trigonal ordered MoSe0.5Te1.5 (space group P3m1), -3% uniaxial strain parallel to [0001] by rev-vdW-DF2 -> mean transverse strain 0.280 %
hexagonal CsMgCl3 (space group P63/mmc), +1.5% uniaxial strain parallel to [0001] by PBE -> mean transverse strain -0.165 %
ScBi2GaO6 (space group R3), -1.5% uniaxial strain along [0001] by PBEsol -> mean transverse strain 0.259 %
hexagonal strontium silver arsenide (SrAgAs) (space group P63/mmc), +2.4% uniaxial strain parallel to [1-100] by LDA -> mean transverse strain -0.705 %
MAX-phase Mo2GaC, -0.8% uniaxial strain parallel to [1-100] by PBEsol -> mean transverse strain 0.225 %
trigonal ordered MoSSe0.5Te0.5 (space group P3m1), +2% uniaxial strain parallel to [0001] by PBE+D3(BJ) -> mean transverse strain -0.090 %
orthorhombic lanthanum ruthenium indium silicide (La2Ru6InSi3) (space group Pmm2), +3% uniaxial strain parallel to [001] by PBEsol -> mean transverse strain -0.999 %
Ruddlesden-Popper Ba2ZrO4 (space group I4/mmm), +3% uniaxial strain parallel to [110] by PBE -> mean transverse strain -0.774 %
rhombohedral scandium titanium carbide (ScTiC2) (space group R-3m), +2% uniaxial strain parallel to [0001] by PBEsol -> mean transverse strain -0.562 %
rhombohedral Cu6Hg3As4S12 (space group R3), +1.5% uniaxial strain parallel to [0001] by PBEsol -> mean transverse strain -0.416 %
rhombohedral ordered In0.75Ga0.25Sb (space group R3m), +0.75% uniaxial strain parallel to [0001] by PBE -> mean transverse strain -0.173 %
Cu2CoAl (space group P-3m1), -0.75% uniaxial strain along [0001] by PBE -> mean transverse strain 0.173 %
trigonal ordered In0.25Ga0.75N (space group P3m1), -1.6% uniaxial strain parallel to [0001] by PBE -> mean transverse strain 0.364 %
tetragonal ordered Ni3Ge0.5Si0.5 (space group P4/mmm), -2% uniaxial strain parallel to [001] by PBE -> mean transverse strain 0.726 %
In2GaAlO6 (space group R3), +1.2% uniaxial strain along [1-100] by PBE -> mean transverse strain -0.366 %
hexagonal ordered W0.5Mo0.5SSe (space group P-6m2), -0.5% uniaxial strain parallel to [1-100] by PBE+D3(BJ) -> mean transverse strain 0.086 %
layered hexagonal AlN (space group P63/mmc), -2.4% uniaxial strain parallel to [0001] by PBE -> mean transverse strain 0.638 %
rhombohedral ordered Sc0.5In0.5N (space group R-3m), -0.75% uniaxial strain parallel to [0001] by PBE -> mean transverse strain 0.147 %
trigonal TaWS2Se2 (space group P3m1), +1.2% uniaxial strain parallel to [1-100] by PBE+D3(BJ) -> mean transverse strain -0.228 %
trigonal MoRu3 intermetallic (space group P3m1), +3% uniaxial strain parallel to [0001] by r²SCAN -> mean transverse strain -0.637 %
trigonal vanadium tin sulfide (VSnS4) (space group P-3m1), -2% uniaxial strain parallel to [1-100] by PBE+D3(BJ) -> mean transverse strain 0.569 %
rhombohedral lead mercury magnesium telluride (Pb3HgMgTe5) (space group R3m), +0.8% uniaxial strain parallel to [0001] by PBE -> mean transverse strain -0.272 %
rhombohedral gallium scandium oxide (GaScO3) (space group R3c), +0.8% uniaxial strain parallel to [11-20] by PBE -> mean transverse strain -0.262 %
rhombohedral ordered LiTa0.5Nb0.5O3 (space group R3), +2.4% uniaxial strain parallel to [1-100] by PBEsol -> mean transverse strain -0.489 %
tetragonal MnFePt6 intermetallic (space group P4/mmm), +1.5% uniaxial strain parallel to [110] by r²SCAN -> mean transverse strain -0.477 %
tetragonal Mg2PdZn intermetallic (space group P4/mmm), -3% uniaxial strain parallel to [110] by PBEsol -> mean transverse strain 1.231 %
trigonal ordered ZnS0.75Se0.25 (space group P3m1), +1% uniaxial strain parallel to [11-20] by PBEsol -> mean transverse strain -0.301 %
β-Ge3N4 (space group P63/m), +0.5% uniaxial strain parallel to [1-100] by PBEsol -> mean transverse strain -0.152 %
Ni2In-type Mn2Sn, -0.5% uniaxial strain parallel to [1-100] by PBE -> mean transverse strain 0.158 %
AlB2-type YB2 (space group P6/mmm), -0.75% uniaxial strain parallel to [1-100] by PBEsol -> mean transverse strain 0.111 %
trigonal BaSrCaMgSi2O8 (space group P3m1), +1.5% uniaxial strain parallel to [0001] by PBE -> mean transverse strain -0.292 %
quartz (SiO2) (space group P3221), +3% uniaxial strain parallel to [1-100] by PBE -> mean transverse strain -0.287 %